{"compound": "film of Sb(0001) on rhombohedral perovskite-type LaAlO3(11−20)", "method": "r2SCAN+rVV10", "interfacial separation [Å]": 2.58}
{"compound": "film of Ir(111) on Al-terminated 211 MAX-type Ti2AlC(0001)", "method": "r2SCAN+rVV10", "interfacial separation [Å]": 1.96}
{"compound": "film of Nb(110) on TiO2-terminated cubic perovskite-type SrTiO3(001)", "method": "r2SCAN+rVV10", "interfacial separation [Å]": 1.14}
{"compound": "Au(001) on YVO4(100) (zircon structure)", "method": "r2SCAN+rVV10", "interfacial separation [Å]": 2.14}
{"compound": "Pt(111) on In2O3(110) (bixbyite structure)", "method": "r2SCAN+rVV10", "interfacial separation [Å]": 2.00}
{"compound": "film of V(110) on rock salt-type LiCl(001)", "method": "r2SCAN+rVV10", "interfacial separation [Å]": 2.21}
{"compound": "In(101) on SrMoO4(112) (scheelite structure)", "method": "r2SCAN+rVV10", "interfacial separation [Å]": 2.07}
{"compound": "film of Rh(001) on Sn-terminated orthorhombic perovskite-type SrSnO3(010)", "method": "r2SCAN+rVV10", "interfacial separation [Å]": 1.65}
{"compound": "Rh(001) on LaScO3(100) (orthorhombic perovskite structure)", "method": "r2SCAN+rVV10", "interfacial separation [Å]": 1.59}
{"compound": "film of Co(0001) on rock salt-type LiF(110)", "method": "r2SCAN+rVV10", "interfacial separation [Å]": 2.43}
{"compound": "film of Sn(100) on thortveitite-type Y2Si2O7(111)", "method": "r2SCAN+rVV10", "interfacial separation [Å]": 2.37}
{"compound": "film of Ni(001) on fluorite-type SrF2(111)", "method": "r2SCAN+rVV10", "interfacial separation [Å]": 2.17}
{"compound": "film of Sn(100) on rhombohedral trifluoride-type AlF3(11−20)", "method": "r2SCAN+rVV10", "interfacial separation [Å]": 2.60}
{"compound": "Hf(0001) on LiCl(001) (rock salt structure)", "method": "r2SCAN+rVV10", "interfacial separation [Å]": 1.97}
{"compound": "film of Ir(111) on fluorite-type PbF2(111)", "method": "r2SCAN+rVV10", "interfacial separation [Å]": 2.11}
{"compound": "Ag(111) on SnO2(110) (rutile structure)", "method": "r2SCAN+rVV10", "interfacial separation [Å]": 1.83}
{"compound": "film of Rh(111) on In2O3(110) (bixbyite type)", "method": "r2SCAN+rVV10", "interfacial separation [Å]": 1.78}
{"compound": "film of Rh(001) on berlinite-type AlPO4(10−12)", "method": "r2SCAN+rVV10", "interfacial separation [Å]": 1.79}
{"compound": "film of CuZn(110) on K2NiF4-type Sr2TiO4(001)", "method": "r2SCAN+rVV10", "interfacial separation [Å]": 2.81}
{"compound": "film of Ir(001) on rhombohedral perovskite-type LaAlO3(10−14)", "method": "r2SCAN+rVV10", "interfacial separation [Å]": 2.00}
{"compound": "film of K(110) on ZrO2(210) (polar orthorhombic hafnia type)", "method": "r2SCAN+rVV10", "interfacial separation [Å]": 1.63}
{"compound": "film of Cu(111) on orthorhombic perovskite-type LaScO3(100)", "method": "r2SCAN+rVV10", "interfacial separation [Å]": 1.80}
{"compound": "film of Al3Sc(111) on matlockite-type LaOCl(001)", "method": "r2SCAN+rVV10", "interfacial separation [Å]": 2.88}
{"compound": "Tl(0001) on PbWO4(101) (scheelite structure)", "method": "r2SCAN+rVV10", "interfacial separation [Å]": 2.67}